{"compound": "interstitial Ti defect in the near-interface region of model 2 of the SiO2/Si(001) stack", "system": "1.0 Å into the Si from interface 1, bonded to 3 O + 1 Si at charge +2, bonded to 3 O + 1 Si at charge -1", "method": "HSE06", "remark": "one site in one model; this method missed its lab check", "isotropic hyperfine coupling constant A_iso of the 47Ti nucleus with the most spin density, charge state -1 [MHz]": 18.2}